BaSrPd₂Ga₂ [P3̄m1]; MACE-MPA-0 (machine-learned potential) (remark: without LO-TO splitting); ω_max(Γ) 165 cm⁻¹
KTlCu₂Cl₄ [I222]; DFT-PBEsol; electron effective mass m* 5.44 m_e
RbNaZnO₂ [C2/m]; DFT-PBEsol; Hill shear modulus 27.99 GPa; E_VRH 69.53 GPa; ω_max(Γ) of the simulation cell 510.9 cm⁻¹; Poisson's ratio (Voigt–Reuss–Hill average) 0.242; longitudinal wave velocity of the polycrystalline aggregate 4.348 km/s; transverse acoustic velocity vT in polycrystalline form 2.536 km/s
ZrTi₂Pt₃Si₃ [P3m1], biaxially strained by -1% in the (0001) plane; DFT-PBEsol (remark: without LO-TO splitting); ω_max(Γ) 331 cm⁻¹
Ti₆PdSb [Pm3̄]; MACE-MPA-0 (machine-learned potential); volume per atom 16.8 Å3/atom
AlGaNAs [Pmc21]; HISS; volume per atom 15.7 Å3/atom
Cu₂MnSiSe₄ [I4̄2m], biaxially strained by +1.6% in the (001) plane; DFT-r2SCAN; maximum atom-resolved spin moment 4.451 μB; energy difference ΔE with respect to the unstrained lattice 2.728 meV/atom; average in-plane stress (tensile positive) 1.254 GPa
Ba₂FeO₃ [Immm]; DFT-r2SCAN (remark: doubtful); minimum optical phonon frequency ω_min at the Γ point (imaginary modes negative) -44.21 cm⁻¹
Al₃C [R3̄m]; DFT-PBEsol; lattice parameter a 3.056 Å; c 19.84 Å; density ρ 2.887 g/cm^3; mean nearest-neighbor separation 2.255 Å
LuZnPO [R3̄m]; MACE-MPA-0 (machine-learned potential); minimum optical phonon frequency ω_min at the Γ point (imaginary modes negative) 73.83 cm⁻¹
AuIn [P2₁/m]; DFT-PBEsol; mean In-site bond distance (CN = 6) 2.888 Å
Hf₂Ti₂CN₃ [Cmmm]; GAM; volume per atom 11.0 Å3/atom
W3V [Cmcm]; DFT-r2SCAN; λep 0.177; average distance an electron travels between collisions at 300 K 23.14 nm
Ti₂Pt₂InSb [I4̄2d]; TASK; calculated band gap 1.02 eV
CaMg₃Sc₂Ag₆ [I4mm]; PET-OMAD-S (machine-learned potential); Hill shear modulus 21.59 GPa; E_VRH 58.08 GPa; ω_max(Γ) of the simulation cell 234.2 cm⁻¹; mixing enthalpy with respect to P4/mmm Ca₂ScAg₃ and P4/mmm Mg₂ScAg₃ 8.659 meV/atom; Poisson's ratio (Voigt–Reuss–Hill average) 0.345; longitudinal wave velocity of the polycrystalline aggregate 3.881 km/s
Rb₃YCl₆ [R3̄]; DFT (LDA); electron effective mass m* 0.57 m_e
AlB2-type BaGa2 [P6/mmm]; DFT-r2SCAN; average DOS within approximately ±0.2 eV of the Fermi level 0.555 states/eV per atom; average Fermi velocity 3.455 10⁵ m/s; direction-averaged ωp 2.919 eV; intraband plasma frequency ωp (E ∥ ab) 3.371 eV; Drude plasma frequency for light polarized along c 1.684 eV; ρ × λ (directional average) 26.30 10⁻¹⁶ Ω m²
RbNaMg2P2 [P4mm]; PET-MAD-S 1.6 (machine-learned potential); formation enthalpy -0.75 eV atom⁻¹
ScHfC₂ [P6₃/mmc]; OFR2; average DOS within approximately ±0.2 eV of the Fermi level 0.478 states/eV per atom
ZrZn₂Ge [I4/mmm]; DFT-PBEsol; ρ0λ within the basal plane 13.41 10⁻¹⁶ Ω m²; product of resistivity and electron mean free path along the c direction 12.46 10⁻¹⁶ Ω m²
InGaAsP [P4̄m2], uniaxial strain ε = +1.5% along [001]; DFT-PBEsol (remark: without LO-TO splitting); ω_max(Γ) 340 cm⁻¹
Rb₂AgAlBr₆ [Fm3̄m]; PBEsol+D3(BJ); formation enthalpy -1.55 eV atom⁻¹
VIr3 [Pm-3m]; r2SCAN+rVV10; calculated band gap 0.00 eV
Ni₂AuCd [P4/mmm]; DFT-r2SCAN; density ρ 12.47 g/cm^3; mean nearest-neighbor separation 2.660 Å; lattice parameter a 4.080 Å; c 3.415 Å; mean Cd-site bond distance (CN = 12) 2.735 Å
SnSi₃Ge₄ [P3m1]; MS-PBEl; average DOS within approximately ±0.2 eV of the Fermi level 0.078 states/eV per atom
BiSBr (bismuth thiobromide) [P6₃mc]; r2SCAN+D3(BJ); density ρ 5.944 g/cm^3; mean nearest-neighbor separation 2.832 Å; lattice parameter a 4.055 Å; c 12.59 Å; mean S-site bond distance (CN = 3) 2.725 Å [observed: BiSBr (Pnma): density 6.83 g/cm³ (298 K, X-ray)]
BaCaMgTe₃ [Cmcm], biaxially strained by -1.5% in the (100) plane; DFT-r2SCAN; minimum optical phonon frequency ω_min at the Γ point (imaginary modes negative) 28.29 cm⁻¹; relative permittivity εr (electronic contribution, averaged over directions) 5.871; orientationally averaged refractive index in the long-wavelength limit 2.423
NaIF₆ [R3̄]; DFT-PBEsol (remark: doubtful); volume per atom 17.5 Å3/atom
Ba₃Sn₂PbO₉ [P3̄m1]; DFT-PBEsol; formation enthalpy -2.12 eV atom⁻¹
Cd₄Cu [I4/mmm]; BEEF-vdW; calculated band gap 0.00 eV
CaLaTeSe [R3m]; DFT-PBEsol; volume per atom 28.8 Å3/atom
Y₄Te₃Se₄ [C2/m]; DFT-r2SCAN (remark: doubtful); harmonic average of the effective mass of holes over crystal directions 0.611 m_e